Computed values

According to DFT (r2SCAN), SrCo2Zn9 (I41/amd) has an electrons per atom (filled shells, Co 3d) of 8.1, a band centre from the Fermi level (filled shells, Co 3d) of -2.00 eV, an electrons per atom (filled shells, Zn 3d) of 10 and a band centre from the Fermi level (filled shells, Zn 3d) of -7.50 eV.

At the DFT (r2SCAN) level, orthorhombic NiZnSi (#62) shows a calculated band gap of 0.0 eV.

According to DFT (r2SCAN), monoclinic K<sub>2</sub>CdP<sub>2</sub>O<sub>7</sub> (#15) has an elastic constant (C44) of 23.9 GPa, an elastic constant (C55) of 26.4 GPa, an elastic constant (C66) of 27.7 GPa, an elastic constant (C15) of -6.8 GPa, an elastic constant (C25) of 3.9 GPa and an elastic constant (C35) of -1.1 GPa.

At the DFT (r2SCAN) level, Sc2TiGa9 (P4/mmm) shows an electrons per atom (filled shells, Sc 3d) of 2.1, a band centre from the Fermi level (filled shells, Sc 3d) of -2.37 eV, an electrons per atom (filled shells, Ti 3d) of 3.0, a band centre from the Fermi level (filled shells, Ti 3d) of -2.08 eV, an electrons per atom (filled shells, Ga 4s) of 1.1 and a band centre from the Fermi level (filled shells, Ga 4s) of -6.62 eV.